Calculated properties

gas-phase dissociative ionization e⁻ + TaCl4(NEt2) → TaCl4 + NEt2⁺ (rearranged) + 2 e⁻ by B2GP-PLYP-D3(BJ)//ωB97X-D3(BJ) (remark: not checked against measurements) => 0 K thermochemical limit for the reaction 8.63 eV
the gas-phase dissociative ionization e⁻ + Rh(CO)(CNMe) → Rh(CO)⁺ + CNMe + 2 e⁻, CNMe: methyl isocyanide by PBE0-D3(BJ)//ωB97X-D3(BJ) (remark: not checked against measurements) => 0 K thermochemical limit for the reaction 9.67 eV
electron-induced dipolar dissociation (DD) of an isolated Co(OH) molecule into Co⁺ and [OH]⁻ by B2GP-PLYP-D3(BJ)//ωB97X-D3(BJ) (remark: not checked against measurements) => 0 K thermochemical limit for the reaction 8.83 eV
the gas-phase ion-pair formation e⁻ + Sn(NH2)2 → Sn(NH2)⁺ + NH2⁻ + e⁻ by r2SCAN-D4//ωB97X-D3(BJ) (remark: not checked against measurements) => 0 K thermochemical limit for the reaction 9.25 eV
gas-phase dissociative ionization e⁻ + SiMe2(SiMe3) → SiMe2 + SiMe3⁺ + 2 e⁻ by r2SCAN-D4//ωB97X-D3(BJ) (remark: not checked against measurements) => 0 K thermochemical limit for the reaction 8.81 eV
dissociative electron attachment to gas-phase MnF2 yielding MnF⁻ + F by B2GP-PLYP-D3(BJ)//ωB97X-D3(BJ) (remark: not checked against measurements) => 0 K thermochemical limit for the reaction 4.36 eV
gas-phase reaction e + HfCl3(NiPr2) → NiPr2⁺ + HfCl3⁻ + e (ion-pair formation, rearranged cation) by PBE0-D3(BJ)//ωB97X-D3(BJ) (remark: not checked against measurements) => 0 K thermochemical limit for the reaction 8.17 eV
electron-impact cracking of SbF2Br gas to SbFBr⁺ + F + 2e⁻ by ωB97M-V//ωB97X-D3(BJ) (remark: not checked against measurements) => 0 K thermochemical limit for the reaction 13.07 eV
ion-pair dissociation of gaseous TeF into Te⁺ and F⁻ by electron impact by PBE0-D3(BJ)//ωB97X-D3(BJ) (remark: not checked against measurements) => 0 K thermochemical limit for the reaction 9.20 eV
gas-phase dissociative electron attachment e⁻ + Mo(NCMe)2 → Mo(NCMe)⁻ + MeCN, NCMe: acetonitrile by B2GP-PLYP-D3(BJ)//ωB97X-D3(BJ) (remark: not checked against measurements; a ground state's spin is unsure) => 0 K thermochemical limit for the reaction -0.12 eV
the gas-phase ion-pair formation e⁻ + SiCl3(OH) → SiCl3⁺ + OH⁻ + e⁻ by ωB97M-V//ωB97X-D3(BJ) (remark: not checked against measurements) => 0 K thermochemical limit for the reaction 11.61 eV
gas-phase dissociative ionization e⁻ + TiCpBr3 → TiBr3 + Cp⁺ + 2 e⁻ by B2GP-PLYP-D3(BJ)//ωB97X-D3(BJ) (remark: not checked against measurements) => 0 K thermochemical limit for the reaction 11.84 eV
the gas-phase dissociative ionization e⁻ + BaCl2 → BaCl + Cl⁺ + 2 e⁻ by CCSD(T)//ωB97X-D3(BJ) (remark: not checked against measurements) => 0 K thermochemical limit for the reaction 17.84 eV
the gas-phase dissociative electron attachment e⁻ + NbF2Cl3 → NbF2Cl2 + Cl⁻ by ωB97M-V//ωB97X-D3(BJ) (remark: not checked against measurements) => 0 K thermochemical limit for the reaction -0.48 eV
gas-phase dissociative ionization e⁻ + MnMe(CO) → MnMe⁺ + CO + 2 e⁻ by ωB97M-V//ωB97X-D3(BJ) (remark: not checked against measurements; a structure keeps a stray imaginary mode) => 0 K thermochemical limit for the reaction 7.33 eV
gas-phase ion-pair formation e⁻ + TeH(OEt) → TeH⁻ + OEt⁺ (rearranged) + e⁻ by PBE0-D3(BJ)//ωB97X-D3(BJ) (remark: not checked against measurements) => 0 K thermochemical limit for the reaction 6.28 eV